RPBE//rev-vdW-DF2 run on surface dissociation of HI* to H* + I* on Mo(110) precovered by iodine (6.2 atoms nm⁻²), lateral cell area: 1.12 nm² (remark: any barrier to entering the layer is left out) finished: apparent activation energy relative to the gas-phase reactant = 0.76 eV